DFT results

formula & symmetry & theory & remark & relative energy vs. I-42d ordering [meV per atom] \\
\hline
CuGaSe2 & Pmn21 & PET-OMAD-S (machine-learned potential) & - & 54.13 \\
copper gallium sulfide (CuGaS2) & Pmm2 & LAK & doubtful: it includes the strain energy of another functional's geometry & 11.77 \\
lithium gallium selenide (LiGaSe2) & Ama2 & optB86b-vdW & doubtful: it includes the strain energy of another functional's geometry & 53.66 \\